Simulation summary

alpha-cristobalite SiO$_{2}$ (101) surface carrying 4.9 × 10¹⁴ single silanols/cm², band of the O-H stretch of OH bonded to Hf and Si (one mode per cell) at the reacting site after the step O-HfCl2(OH)* + H2O → O-HfCl(OH)2* + HCl (earlier: HfCl4 binds at O-H and loses Cl as HCl, then H2O replaces the grafted group's Cl with OH, releasing HCl), 1.6 nm² per periodic cell
functional: rev-vdW-DF2
remark: not checked against measurements; the product may have lower forms
IR intensity per cell from the dynamic dipole normal to the surface: 8.2 km/mol

Si(100)-(2×1), with one H on each dimer atom, band of the skeletal bend at CH bonded to two C and Hf (the 2nd highest in wavenumber of 3 such; 2 modes per cell) at the reacting site after the step Si-H* + Hf(MeCp)2Me(OMe) → Si-Hf(MeCp)2(OMe)* + CH4, 1.2 nm² cell
functional: rev-vdW-DF2
remark: not checked against measurements; the product may have lower forms
IR intensity per cell from the dynamic dipole normal to the surface: 0.2 km/mol

aminated monoclinic HfO2(001), with 3.8 bridging NH2 and 3.8 bridging OH per nm², band of the bend of NH bonded to two Hf and Si (the higher in wavenumber of 2 such; one mode per cell) at the reacting site after the step N-H* + SiMe3(NMe2) → N-SiMe3* + HNMe2, 1.1 nm² cell
functional: r2SCAN+rVV10
remark: not checked against measurements; the product may have lower forms
IR intensity per cell from the dynamic dipole normal to the surface: 32 km/mol

NH$_{2}$/NH-terminated β-Si$_{3}$N$_{4}$(0001) (6.0 NH$_{2}$ nm⁻², 6.0 NH nm⁻²), band of the rock of NH2 bonded to Si (one mode per cell) at the reacting site after the step N-HfCl2(NH2)* + NH3 → N-HfCl(NH2)2* + HCl (earlier: HfCl4 binds at N-H and loses Cl as HCl, then NH3 replaces the grafted group's Cl with NH2, releasing HCl), 1.5 nm² per periodic cell
functional: PBEsol
remark: not checked against measurements; the product may have lower forms; less sure, as it couples to atoms that were held; rough, from few k-points
IR intensity per cell summed over both in-plane directions: 66 km/mol

bare Mo(110), band of the rock of CH3 bonded to N (the highest in wavenumber of 4 such; one mode per cell) at the reacting site before the step NMe2* → MeN=CH2* + H* (earlier: NMe2 is adsorbed alone), 1.1 nm² cell
functional: r2SCAN+rVV10
remark: not checked against measurements
IR intensity per cell from the dynamic dipole normal to the surface: 5.9 km/mol

amorphous InGaZnO$_{4}$ with a surface OH density of 6.9 nm⁻², band of the bend of OH bonded to two Zn (one mode per cell) at the reacting site after the step O-H* + O-MoO2Cl* → (O)2MoO2* + HCl (earlier: MoO2Cl2 binds at O-H and loses Cl as HCl), 1.2 nm² per periodic cell
functional: PBEsol
remark: not checked against measurements; one small patch, and a learned potential made the glass; the product may have lower forms
IR intensity per cell from the dynamic dipole normal to the surface: 6.9 km/mol